Relaxed structures from a DFT study of Sn on Si's site at the C core of the 90° Shockley partial in SiC (F-43m)

They can include metastable forms and reference structures, such as a clean host or a free molecule. Learned potentials proposed many of the starting structures, and made any amorphous part.

The defect in the dipole's cell (C288Si287Sn, charge -2), relaxed in r2SCAN:
576
Lattice="15.0888 -15.1411 0.0158 16.9147 15.1411 -0.0209 0 0 12.3218" pbc="T T T"
C 8.444 -7.866 0.011
C 15.638 -5.366 0.005
C 20.923 -5.383 0.008
Si 22.696 -4.788 0.024
Si 6.602 -4.69 0.007
Si 17.422 -4.733 0.004
C 22.753 -2.903 0.029
C 27.846 -2.922 0.001
C 6.526 -2.799 0.003
C 17.525 -2.848 0.001
Si 2.876 -2.194 0.007
Si 14.029 -2.199 0.002
C 2.618 -0.306 0.028
C 14.292 -0.316 0.004
Si 0.814 0.323 -0.001
Si 6.053 0.362 0.013
C 16.284 2.211 0
C 27.278 2.169 -0.006
Si 18.085 2.84 -0.003
Si 23.554 2.803 0.042
Si 12.831 2.893 0.001
C 18.16 4.735 0.002
C 23.551 4.717 0.012
C 12.872 4.761 0.007
Si 14.636 5.372 0.004
Si 19.955 5.356 0.004
Si 25.358 5.355 -0.004
C 9.341 7.24 -0.001
C 14.64 7.253 0.006
C 19.971 7.257 0.001
Si 11.105 7.849 0.022
Si 16.405 7.885 -0.001
Si 21.758 7.897 0.002
C 16.366 9.775 -0.006
C 21.732 9.798 -0.008
Si 12.828 10.351 0.003
Si 18.13 10.409 -0.01
C 18.032 12.3 -0.019
Si 10.918 0.493 0.138
C 11.08 9.715 0.051
Si 24.534 -2.341 0.156
C 25.157 -0.556 0.473
Si 8.82 0.501 1.163
C 26.637 -0.509 1.279
C 9.408 -2.731 1.447
C 13.054 -12.933 1.54
Si 14.815 -12.292 1.545
C 14.738 -10.405 1.545
C 20.031 -10.367 1.529
Si 11.143 -9.778 1.545
Si 16.504 -9.769 1.545
C 11.136 -7.871 1.543
C 16.486 -7.888 1.544
C 21.775 -7.884 1.539
Si 18.254 -7.252 1.543
Si 12.931 -7.243 1.546
C 18.279 -5.377 1.545
C 7.55 -5.29 1.544
C 12.964 -5.349 1.546
Si 20.048 -4.764 1.548
Si 9.369 -4.656 1.507
Si 14.767 -4.726 1.545
C 20.119 -2.893 1.543
C 14.872 -2.839 1.548
Si 11.339 -2.151 1.524
Si 16.684 -2.204 1.542
C 22.007 -0.446 1.505
C 16.927 -0.32 1.528
Si 18.745 0.308 1.502
Si 30.176 0.314 1.503
C 3.262 2.23 1.53
C 13.653 2.219 1.542
C 18.967 2.198 1.532
C 8.452 2.317 1.465
Si 15.433 2.846 1.542
Si 20.8 2.804 1.535
Si 26.303 2.794 1.54
Si 4.985 2.905 1.514
Si 10.206 2.942 1.525
C 15.502 4.736 1.543
C 20.854 4.713 1.543
C 26.268 4.712 1.531
C 10.223 4.792 1.539
Si 6.698 5.401 1.507
Si 11.995 5.375 1.545
Si 17.282 5.366 1.541
C 17.295 7.26 1.54
C 22.668 7.266 1.545
Si 13.752 7.869 1.547
Si 19.075 7.891 1.539
C 13.716 9.747 1.547
C 19.043 9.79 1.533
Si 15.465 10.393 1.534
Si 20.823 10.434 1.532
C 15.371 12.281 1.519
Si 17.11 12.931 1.519
C 16.89 14.822 1.514
Si 23.546 -7.295 1.552
Si 7.545 -7.22 1.554
C 23.539 -5.447 1.564
Si 25.286 -4.833 1.633
C 3.825 -2.809 1.552
Si 21.882 -2.304 1.557
Si 26.969 -2.337 1.552
Si 5.613 -2.142 1.565
C 5.338 -0.255 1.61
C 11.76 -0.298 1.59
Si 3.484 0.345 1.56
Si 13.505 0.326 1.561
C 24.445 2.316 1.636
Si 22.655 5.348 1.562
C 11.992 7.24 1.557
C 25.253 -2.981 1.734
Sn 23.959 0.256 1.941
C 9.096 -0.277 2.892
Si 8.603 -2.105 3.02
C 29.277 -0.335 3.003
Si 21.282 0.251 3.044
Si 27.401 0.27 2.951
Si 7.582 2.945 3.013
C 7.582 4.8 3.042
C 15.716 -12.926 3.084
Si 17.465 -12.285 3.089
C 12.053 -10.416 3.083
C 17.394 -10.403 3.085
Si 13.835 -9.777 3.084
Si 19.148 -9.76 3.08
C 8.444 -7.868 3.093
C 13.821 -7.886 3.084
C 19.127 -7.892 3.083
Si 15.603 -7.254 3.084
Si 20.89 -7.278 3.082
Si 10.24 -7.219 3.081
C 15.637 -5.369 3.085
C 20.892 -5.425 3.089
C 10.257 -5.298 3.069
Si 22.657 -4.855 3.098
Si 12.079 -4.701 3.085
Si 17.419 -4.736 3.085
Si 6.654 -4.632 3.091
C 22.648 -3.031 3.102
C 17.517 -2.854 3.084
C 27.85 -2.908 3.1
C 12.161 -2.805 3.096
C 6.645 -2.666 3.089
Si 2.869 -2.196 3.085
Si 14.022 -2.192 3.092
Si 19.3 -2.232 3.083
C 2.625 -0.305 3.083
C 14.296 -0.313 3.113
C 19.503 -0.343 3.076
Si 0.825 0.324 3.065
Si 10.873 0.347 3.091
Si 16.099 0.318 3.089
C 11.02 2.238 3.06
C 16.291 2.21 3.08
C 21.674 2.153 3.094
C 27.246 2.173 3.055
C 5.824 2.352 3.066
Si 12.798 2.85 3.077
Si 18.091 2.838 3.075
Si 29.035 2.826 3.054
C 12.852 4.733 3.084
C 18.166 4.736 3.079
C 23.545 4.726 3.135
Si 9.346 5.395 3.074
Si 14.626 5.359 3.083
Si 19.961 5.358 3.082
Si 25.358 5.352 3.082
C 9.339 7.249 3.084
C 14.633 7.243 3.085
C 19.98 7.268 3.078
Si 11.11 7.841 3.102
Si 16.401 7.88 3.079
Si 21.772 7.912 3.083
C 11.092 9.694 3.13
C 16.362 9.77 3.074
C 21.763 9.835 3.072
Si 12.828 10.353 3.093
Si 18.127 10.406 3.071
C 18.027 12.297 3.06
Si 14.465 12.915 3.051
Si 6.018 0.501 3.213
Si 23.543 2.823 3.188
Si 24.328 -2.381 3.326
C 23.773 -0.617 3.974
Si 8.112 0.509 4.247
C 22.242 -0.522 4.454
C 26.713 -0.386 4.535
C 8.441 2.32 4.548
C 13.04 -12.938 4.616
Si 14.809 -12.298 4.623
C 14.734 -10.41 4.625
C 20.03 -10.365 4.629
Si 11.148 -9.775 4.625
Si 16.502 -9.772 4.625
C 11.137 -7.871 4.62
C 16.483 -7.89 4.625
C 21.776 -7.884 4.622
Si 18.251 -7.255 4.624
Si 23.546 -7.289 4.64
Si 7.544 -7.222 4.636
Si 12.932 -7.245 4.622
C 12.966 -5.353 4.621
C 18.275 -5.382 4.626
C 23.543 -5.436 4.648
C 7.549 -5.295 4.631
Si 20.045 -4.773 4.627
Si 9.365 -4.66 4.62
Si 14.768 -4.729 4.626
C 20.107 -2.906 4.63
C 3.808 -2.828 4.62
C 14.877 -2.845 4.626
C 9.401 -2.734 4.618
Si 21.867 -2.346 4.629
Si 26.956 -2.282 4.629
Si 16.684 -2.205 4.625
Si 5.578 -2.144 4.625
C 16.923 -0.321 4.63
Si 3.422 0.336 4.642
Si 13.44 0.337 4.647
Si 18.716 0.313 4.618
Si 30.155 0.311 4.561
C 3.255 2.229 4.618
C 13.642 2.22 4.622
C 18.953 2.205 4.619
Si 15.43 2.843 4.619
Si 20.779 2.818 4.622
Si 26.337 2.814 4.63
Si 4.981 2.91 4.618
Si 10.2 2.897 4.598
C 15.5 4.734 4.622
C 20.844 4.724 4.627
C 26.279 4.717 4.616
C 10.219 4.764 4.609
Si 6.7 5.398 4.594
Si 11.99 5.364 4.627
Si 17.281 5.362 4.619
C 11.99 7.231 4.639
C 17.294 7.257 4.619
C 22.663 7.275 4.631
Si 13.752 7.862 4.627
Si 19.073 7.886 4.618
C 13.719 9.738 4.627
C 19.039 9.782 4.611
Si 15.465 10.394 4.613
Si 20.817 10.425 4.611
C 15.371 12.285 4.597
Si 17.112 12.931 4.597
C 16.891 14.825 4.577
Si 25.305 -4.848 4.692
Si 11.296 -2.154 4.652
C 5.165 -0.281 4.678
C 11.576 -0.27 4.694
C 24.557 2.148 4.739
Si 22.643 5.361 4.653
C 25.29 -3.007 4.759
Si 24.98 0.26 5.019
C 7.826 -0.282 5.958
C 10.268 -5.327 6.149
Si 8.324 -2.136 6.092
C 19.612 -0.34 6.116
C 29.362 -0.341 6.114
Si 21.474 0.253 6.07
Si 27.566 0.259 6.07
C 21.685 2.155 6.142
C 5.875 2.257 6.142
Si 29.042 2.831 6.148
Si 7.592 2.932 6.101
C 7.581 4.788 6.128
Si 9.348 5.382 6.149
C 18.033 12.299 6.141
Si 14.472 12.905 6.138
C 15.711 -12.926 6.165
Si 17.46 -12.283 6.168
C 12.053 -10.415 6.166
C 17.395 -10.397 6.166
Si 13.834 -9.776 6.167
Si 19.147 -9.741 6.162
C 8.441 -7.878 6.174
C 13.819 -7.884 6.165
C 19.134 -7.871 6.164
Si 15.603 -7.252 6.166
Si 20.903 -7.255 6.163
Si 10.238 -7.238 6.161
C 15.637 -5.367 6.167
C 20.923 -5.383 6.169
Si 22.696 -4.789 6.187
Si 6.602 -4.691 6.17
Si 12.088 -4.713 6.162
Si 17.421 -4.734 6.167
C 22.75 -2.905 6.19
C 27.848 -2.92 6.166
C 6.526 -2.799 6.165
C 12.191 -2.826 6.161
C 17.523 -2.848 6.167
Si 2.877 -2.194 6.168
Si 14.027 -2.2 6.165
Si 19.315 -2.222 6.161
C 2.618 -0.306 6.188
C 14.289 -0.316 6.167
Si 0.815 0.323 6.157
Si 16.086 0.322 6.158
Si 6.054 0.362 6.174
C 16.283 2.212 6.161
C 27.266 2.156 6.157
C 11.075 2.341 6.154
Si 18.083 2.842 6.158
Si 23.534 2.76 6.224
Si 12.831 2.892 6.162
C 18.159 4.736 6.162
C 23.547 4.689 6.187
C 12.872 4.76 6.167
Si 25.349 5.337 6.161
Si 14.636 5.372 6.164
Si 19.952 5.355 6.166
C 9.342 7.237 6.16
C 14.64 7.252 6.166
C 19.97 7.257 6.162
Si 11.108 7.841 6.184
Si 16.405 7.885 6.159
Si 21.756 7.897 6.167
C 11.086 9.701 6.215
C 16.366 9.774 6.154
C 21.731 9.798 6.155
Si 12.829 10.349 6.166
Si 18.131 10.409 6.15
Si 24.522 -2.322 6.333
Si 10.917 0.492 6.299
C 25.084 -0.494 6.805
Si 8.819 0.501 7.324
C 26.61 -0.496 7.481
C 9.407 -2.733 7.608
C 8.451 2.316 7.626
C 13.055 -12.935 7.698
Si 14.816 -12.292 7.705
C 14.738 -10.405 7.705
C 20.032 -10.367 7.69
Si 11.129 -9.8 7.707
Si 16.505 -9.768 7.706
C 11.127 -7.886 7.704
C 16.488 -7.885 7.705
C 21.776 -7.883 7.7
Si 12.926 -7.25 7.707
Si 23.547 -7.296 7.713
Si 7.543 -7.227 7.715
Si 18.257 -7.248 7.704
C 12.961 -5.354 7.707
C 18.286 -5.37 7.706
C 23.542 -5.449 7.723
C 7.548 -5.294 7.705
Si 20.059 -4.752 7.709
Si 9.367 -4.659 7.668
Si 14.766 -4.728 7.706
C 20.142 -2.871 7.705
C 3.825 -2.808 7.712
C 14.872 -2.84 7.711
Si 21.915 -2.274 7.719
Si 26.969 -2.335 7.716
Si 11.337 -2.152 7.686
Si 16.685 -2.204 7.706
Si 5.612 -2.142 7.726
C 22.167 -0.384 7.659
C 16.928 -0.318 7.693
Si 3.485 0.345 7.72
Si 13.502 0.326 7.723
Si 18.746 0.312 7.667
Si 30.181 0.313 7.66
C 3.262 2.23 7.69
C 13.652 2.219 7.704
C 18.961 2.202 7.693
Si 26.266 2.731 7.707
Si 15.432 2.847 7.703
Si 20.791 2.806 7.697
Si 4.985 2.905 7.675
Si 10.206 2.942 7.686
C 15.501 4.737 7.704
C 20.849 4.713 7.704
C 26.243 4.669 7.694
C 10.224 4.791 7.7
Si 22.653 5.335 7.727
Si 6.699 5.401 7.668
Si 11.996 5.373 7.707
Si 17.28 5.366 7.702
C 11.994 7.235 7.719
C 17.294 7.261 7.701
C 22.666 7.259 7.707
Si 13.753 7.867 7.708
Si 19.074 7.891 7.7
C 13.718 9.745 7.708
C 19.043 9.79 7.694
Si 15.466 10.392 7.694
Si 20.822 10.435 7.693
C 15.375 12.279 7.679
Si 17.113 12.93 7.679
C 16.893 14.822 7.67
Si 25.292 -4.843 7.787
C 5.338 -0.254 7.771
C 11.757 -0.299 7.751
C 24.38 2.111 7.814
C 25.265 -2.998 7.877
Si 23.911 0.234 8.039
C 9.095 -0.277 9.052
Si 27.429 0.268 9.103
C 15.717 -12.925 9.243
Si 17.467 -12.284 9.249
C 12.052 -10.419 9.244
C 17.396 -10.402 9.245
Si 13.834 -9.777 9.245
Si 19.15 -9.758 9.241
C 13.821 -7.887 9.245
C 19.13 -7.888 9.243
Si 15.604 -7.253 9.245
Si 20.893 -7.273 9.242
Si 10.236 -7.226 9.242
C 15.64 -5.367 9.245
C 20.9 -5.417 9.248
C 10.255 -5.302 9.229
Si 12.078 -4.703 9.246
Si 17.425 -4.731 9.245
C 17.529 -2.849 9.244
C 6.644 -2.666 9.25
Si 2.869 -2.196 9.245
Si 19.316 -2.222 9.243
Si 8.602 -2.105 9.18
C 2.627 -0.305 9.243
C 19.541 -0.334 9.222
C 29.298 -0.336 9.159
Si 0.828 0.325 9.223
Si 16.097 0.32 9.249
Si 21.334 0.269 9.189
C 11.019 2.237 9.221
C 16.289 2.212 9.241
C 27.25 2.167 9.214
C 5.824 2.352 9.227
Si 12.798 2.85 9.239
Si 18.089 2.841 9.237
Si 29.035 2.825 9.212
Si 7.582 2.946 9.174
C 12.852 4.733 9.247
C 18.164 4.737 9.24
C 7.582 4.8 9.203
Si 25.35 5.335 9.241
Si 9.347 5.395 9.235
Si 14.626 5.359 9.245
Si 19.96 5.359 9.244
C 9.34 7.249 9.245
C 14.634 7.243 9.246
C 19.979 7.268 9.239
Si 16.401 7.88 9.241
Si 21.771 7.912 9.241
C 16.363 9.77 9.236
C 21.762 9.836 9.232
Si 18.127 10.406 9.232
C 18.028 12.297 9.221
Si 14.471 12.915 9.211
C 8.441 -7.879 9.253
Si 22.665 -4.847 9.256
Si 6.654 -4.633 9.251
C 22.672 -3.021 9.254
C 27.856 -2.91 9.259
C 12.16 -2.807 9.256
Si 14.021 -2.192 9.253
C 14.294 -0.312 9.274
Si 10.872 0.346 9.252
C 21.661 2.159 9.26
Si 23.53 2.765 9.342
C 23.547 4.69 9.285
Si 11.111 7.84 9.263
C 11.095 9.691 9.288
Si 12.831 10.352 9.253
Si 24.354 -2.353 9.427
Si 6.018 0.501 9.374
C 23.848 -0.517 9.887
Si 8.111 0.509 10.408
C 22.303 -0.504 10.576
C 26.769 -0.378 10.674
Si 30.167 0.312 10.719
C 8.441 2.32 10.709
C 16.899 14.825 10.737
C 13.044 -12.936 10.774
Si 14.812 -12.296 10.782
C 14.736 -10.408 10.785
C 20.03 -10.364 10.79
Si 11.151 -9.773 10.785
Si 16.504 -9.77 10.785
C 11.139 -7.869 10.781
C 16.486 -7.887 10.785
C 21.777 -7.882 10.782
Si 18.255 -7.251 10.784
Si 23.547 -7.286 10.8
Si 7.544 -7.222 10.793
Si 12.933 -7.244 10.782
C 12.967 -5.352 10.781
C 18.282 -5.376 10.786
C 23.543 -5.433 10.807
C 7.549 -5.294 10.79
Si 20.054 -4.764 10.786
Si 25.302 -4.837 10.841
Si 9.365 -4.66 10.78
Si 14.77 -4.728 10.785
C 20.13 -2.892 10.786
C 3.808 -2.827 10.781
C 14.879 -2.844 10.785
C 9.401 -2.733 10.778
Si 21.9 -2.33 10.778
Si 26.963 -2.275 10.783
Si 11.296 -2.153 10.813
Si 16.688 -2.204 10.782
Si 5.577 -2.143 10.786
C 5.164 -0.28 10.84
C 16.929 -0.319 10.781
Si 3.421 0.337 10.803
Si 13.439 0.337 10.807
Si 18.725 0.315 10.764
C 3.255 2.23 10.779
C 13.642 2.22 10.783
C 18.954 2.207 10.781
Si 15.43 2.844 10.781
Si 20.78 2.819 10.787
Si 26.344 2.817 10.787
Si 4.981 2.911 10.778
Si 10.2 2.898 10.76
C 15.5 4.735 10.784
C 20.846 4.724 10.788
C 26.282 4.72 10.776
C 10.219 4.765 10.771
Si 6.7 5.4 10.754
Si 11.99 5.366 10.789
Si 17.281 5.363 10.781
Si 22.646 5.359 10.8
C 11.99 7.233 10.801
C 17.293 7.257 10.781
C 22.664 7.273 10.784
Si 13.752 7.862 10.788
Si 19.073 7.887 10.779
C 13.719 9.737 10.788
C 19.039 9.783 10.772
Si 15.465 10.394 10.774
Si 20.817 10.425 10.771
C 15.373 12.285 10.759
Si 17.113 12.932 10.758
C 25.283 -2.991 10.889
C 11.575 -0.269 10.855
C 24.566 2.149 10.89
Si 25.021 0.261 11.069
C 7.826 -0.281 12.119
Si 21.476 0.252 12.218
Si 27.592 0.271 12.216
C 15.71 -12.926 12.326
Si 17.459 -12.283 12.33
C 12.059 -10.407 12.326
C 17.395 -10.397 12.327
Si 13.839 -9.772 12.326
Si 19.148 -9.741 12.322
C 13.822 -7.881 12.326
C 19.134 -7.871 12.324
Si 15.605 -7.25 12.326
Si 20.904 -7.254 12.323
Si 10.242 -7.23 12.321
C 10.271 -5.322 12.309
Si 12.091 -4.71 12.322
C 12.193 -2.824 12.321
Si 19.318 -2.223 12.315
Si 8.324 -2.135 12.253
C 19.605 -0.34 12.259
C 29.379 -0.337 12.272
Si 16.09 0.322 12.314
C 21.704 2.157 12.307
C 5.875 2.257 12.303
C 11.075 2.341 12.315
Si 29.051 2.839 12.306
Si 7.592 2.932 12.262
C 7.581 4.789 12.289
Si 9.348 5.384 12.31
Si 14.472 12.908 12.298
